First-principles data

[HSE06 on r2SCAN geometries] amorphous InGaZnO4 (cooled at 3 K/ps), In atom (neighbours O at 2.09, 2.10, 2.11 and 2.18 Å; nearest metal In at 3.24 Å; 2.22 Å from the defect) with the most spin in its sphere at an O vacancy with one H 2.8 Å away (charge 0; as H on metal; the missing O was bonded to 1 Ga and 3 Zn; the metals nearest to the vacant site are Zn at 1.9 Å, In at 2.2 Å, Zn at 2.6 Å, Zn at 2.7 Å and Zn at 3.1 Å) (remark: not checked against measurements; a learned potential made the glass; it may ionize in a larger cell; this method's Ga and In couplings were 30 to 70% too small in two measured radicals; the isotropic part lacks core polarization; this form is never the stable one in HSE06): isotropic ¹¹⁵In hyperfine coupling = 1789 MHz, principal ¹¹⁵In hyperfine value (smallest in size) = 1741 MHz, principal ¹¹⁵In hyperfine value (middle in size) = 1743 MHz, principal ¹¹⁵In hyperfine value (largest in size) = 1883 MHz